Computed values

* BaPbGeO₄ (P2₁2₁2₁, orthorhombic): r2SCAN gap slope with pressure -10.6 meV/GPa, calculated gap slope with log volume 0.53 eV, calculated least direct gap slope with log volume 0.24 eV, hydrostatic bulk modulus 49.8 GPa
* BaTiV₂O₈ (barium titanium vanadium oxide) (C2/m, monoclinic): r2SCAN gap slope with pressure 41.3 meV/GPa, calculated gap slope with log volume -1.80 eV, calculated least direct gap slope with log volume -2.30 eV, hydrostatic bulk modulus 43.7 GPa
* Zn₃TeS₂ (Cc, monoclinic): r2SCAN gap slope with pressure 65.4 meV/GPa, calculated gap slope with log volume -4.33 eV, calculated least direct gap slope with log volume -4.33 eV, hydrostatic bulk modulus 66.2 GPa
* Pt₃V₂Se₈ (platinum vanadium selenide) (Pbam, orthorhombic): r2SCAN gap slope with pressure -27.3 meV/GPa, calculated gap slope with log volume 0.87 eV, calculated least direct gap slope with log volume 1.13 eV, hydrostatic bulk modulus 32.0 GPa
* anti-B-sesquioxide-type Mg3N2 (C2/m): r2SCAN gap slope with pressure 50.6 meV/GPa, calculated gap slope with log volume -6.10 eV, calculated least direct gap slope with log volume -6.05 eV, hydrostatic bulk modulus 121 GPa
* K₃TlCl₆ (potassium thallium chloride) (P2₁/c, monoclinic): r2SCAN+rVV10 gap slope with pressure 97.4 meV/GPa, calculated gap slope with log volume -1.76 eV, calculated least direct gap slope with log volume -1.60 eV, hydrostatic bulk modulus 18.1 GPa
* Na₂AgSb (sodium silver antimonide) (Cmcm, orthorhombic): r2SCAN+rVV10 gap slope with pressure -25.8 meV/GPa, calculated gap slope with log volume 0.72 eV, calculated least direct gap slope with log volume 0.31 eV, hydrostatic bulk modulus 28.0 GPa
* AlC₄N₂H₄Br₃ (C2/c, monoclinic): r2SCAN+rVV10 gap slope with pressure -81.8 meV/GPa, calculated gap slope with log volume 1.14 eV, calculated least direct gap slope with log volume 1.10 eV, hydrostatic bulk modulus 13.9 GPa